Relaxed structures from a DFT study of the aqueous cleavage of the Si-Ge bond of Si(GeH3)3-GeH3 (a cluster model of SiGe) by water (helped by H3PO4); 3 further explicit waters

They can include metastable forms and fragments. Learned potentials proposed many of the starting structures.

The reactants' complex (4 Ge, 23 H, 8 O, 1 P and 1 Si atoms, singlet), relaxed in B3LYP-D4 in a continuum of water:
37
pbc="F F F"
Ge 3.123 2.099 0.47
Si 2.8 -0.045 -0.543
Ge 1.44 0.184 -2.498
Ge 1.883 -1.621 1.015
Ge 4.939 -0.87 -1.227
O -4.279 0.624 0.894
O -1.3 -0.224 2.824
P -0.962 1.143 2.113
O -2.312 1.933 1.935
O 0.017 1.927 2.893
O -0.405 0.812 0.678
O -3.746 0.639 -1.855
O -1.713 -0.877 -0.85
O -2.884 -1.764 1.416
H 3.523 1.951 1.954
H 4.26 2.859 -0.251
H 1.853 2.968 0.393
H 0.742 -1.151 -2.843
H 2.305 0.59 -3.712
H 0.349 1.258 -2.314
H 2.85 -2.821 1.155
H 1.716 -0.996 2.413
H 0.522 -2.178 0.555
H 4.808 -2.248 -1.913
H 5.617 0.094 -2.226
H 5.883 -1.038 -0.016
H -4.028 -0.296 1.122
H -4.178 0.668 -0.084
H -1.91 -0.858 2.327
H -3.093 1.427 1.506
H -3.497 1.488 -2.255
H -2.409 -0.376 -1.342
H -4.398 0.252 -2.462
H -1.155 -1.309 -1.515
H -0.912 0.162 0.097
H -2.453 -1.702 0.53
H -2.994 -2.705 1.618

The products' complex (4 Ge, 23 H, 8 O, 1 P and 1 Si atoms, singlet), relaxed in B3LYP-D4 in a continuum of water:
37
pbc="F F F"
Ge 1.998 2.065 -0.613
Si -0.048 2.428 0.585
Ge 0.281 4.207 2.159
Ge -1.814 2.984 -0.932
Ge 0.665 -3.079 -3.69
O -0.697 -2.803 2.441
O -1.556 -2.817 -0.079
P -1.892 -1.434 -0.766
O -2.372 -0.465 0.38
O -0.553 -0.853 -1.34
O -2.921 -1.603 -1.814
O 1.138 -0.782 2.305
O -0.543 1.044 1.401
O 1.665 -1.567 -0.253
H 1.8 1.193 -1.87
H 3.054 1.386 0.284
H 2.564 3.43 -1.063
H 0.7 5.501 1.428
H -1.012 4.5 2.951
H 1.39 3.853 3.175
H -3.167 3.068 -0.194
H -1.942 1.947 -2.066
H -1.525 4.361 -1.565
H 1.242 -4.039 -4.749
H -0.648 -2.478 -4.216
H 0.399 -3.858 -2.393
H -1.435 -2.642 3.052
H -0.348 -3.675 2.69
H -1.218 -2.788 0.864
H -1.654 0.114 0.802
H 1.727 -0.671 3.066
H 0.324 -1.131 -0.892
H 0.532 -1.533 2.517
H 0.141 0.44 1.806
H 1.681 -1.955 -3.424
H 2.399 -1.093 -0.671
H 1.644 -1.255 0.683

An intermediate (4 Ge, 23 H, 8 O, 1 P and 1 Si atoms, singlet), relaxed in B3LYP-D4 in a continuum of water:
37
pbc="F F F"
Ge -3.772 0.391 0.837
Si -1.863 -0.927 0.24
Ge -0.843 -1.885 2.188
Ge -2.41 -2.614 -1.361
Ge -0.271 3.122 0.609
O -0.712 0.05 -0.54
O 1.754 -0.865 -0.618
P 2.731 0.176 0.046
O 3.222 1.213 -0.911
O 3.917 -0.651 0.612
O 1.99 0.779 1.299
O -0.199 0.907 -3.096
O 3.298 -2.578 2.198
O 1.594 2.52 -2.347
H -3.456 1.349 2.002
H -4.918 -0.545 1.275
H -4.253 1.225 -0.368
H 0.324 -2.817 1.792
H -1.869 -2.725 2.977
H -0.289 -0.79 3.121
H -3.389 -3.632 -0.744
H -3.068 -1.991 -2.61
H -1.136 -3.363 -1.804
H -1.779 3.571 0.422
H 0.307 4.016 -0.593
H 0.101 4.149 1.757
H -0.521 0.934 -0.1
H 1.222 1.403 1.089
H 0.795 -0.564 -0.652
H 2.275 1.988 -1.774
H 3.675 -1.429 1.234
H 0.157 0.177 -3.626
H -0.499 0.5 -2.249
H 2.328 -2.62 2.268
H 3.559 -3.442 1.84
H 1.125 3.125 -1.718
H 0.872 1.843 -2.692

An intermediate (4 Ge, 23 H, 8 O, 1 P and 1 Si atoms, singlet), relaxed in B3LYP-D4 in a continuum of water:
37
pbc="F F F"
Ge -0.631 3.782 1.898
Si 0.264 1.735 1.027
Ge 1.189 2.214 -1.137
Ge 1.867 0.771 2.524
Ge 3.63 -2.116 -0.08
O -1.013 0.629 0.942
O -2.007 -1.621 -2.066
P -0.812 -2.076 -1.224
O 0.433 -1.295 -1.751
O -0.97 -1.813 0.296
O -0.702 -3.595 -1.423
O -2.46 0.787 -2.396
O -3.277 1.748 0.029
O 0.994 -4.855 -0.093
H 0.481 4.843 2.03
H -1.723 4.343 0.958
H -1.265 3.564 3.288
H 0.072 2.359 -2.196
H 1.921 3.573 -1.057
H 2.196 1.164 -1.64
H 1.709 -0.761 2.555
H 1.655 1.309 3.957
H 3.301 1.119 2.084
H 2.367 -1.117 -0.257
H 2.753 -3.147 0.807
H 3.302 -2.897 -1.447
H -1.889 0.993 0.641
H -0.963 -0.82 0.588
H -1.622 1.251 -2.567
H 1.258 -1.319 -1.168
H -2.802 1.176 -1.552
H -4.132 1.451 0.38
H -2.187 -0.569 -2.197
H -3.249 2.708 0.18
H 0.008 -4.125 -0.846
H 0.614 -5.185 0.738
H 1.691 -4.207 0.179
